Q: What does LAK ΔSCF on r²SCAN geometries give for an O atom (neighbours Zn at 1.91 Å (which has 4 O), Zn at 2.06 Å (5 O), In at 2.15 Å (5 O), In at 2.35 Å (6 O); 1.79 Å from the defect) at an O vacancy (charge +2; the missing O was bonded to 1 In, 1 Ga and 1 Zn; nearest metals In at 2.1 Å, Ga at 2.3 Å, Zn at 2.4 Å, In at 3.0 Å and In at 3.4 Å) in InGaZnO<sub>4</sub> in the amorphous state (remark: not checked against measurements; a learned potential made the glass; without the cell's charged background, about 0.2 eV higher per unit of positive charge)?
A: The core-level O 1s binding-energy shift (relative to its element's mean in the defect-free film) is 0.38 eV.

Q: What does HSE06 ΔSCF give for an O atom (bonded to 1 Si at 1.58 Å and 1 In at 1.98 Å with an angle of 153°; 2.7 Å from the defect's centre; 1.2 Å into the amorphous SiO2 from the interface) at an O vacancy (charge 0; 1.3 Å into the amorphous InGaZnO4 from the interface) in a stack of amorphous InGaZnO<sub>4</sub> capped with amorphous SiO<sub>2</sub> (remark: atoms' shifts narrowly missed their lab check; one small model of the interface; includes a wider rearrangement of the stack)?
A: The core-level O 1s binding-energy shift (relative to the same atom without the defect) is 0.32 eV.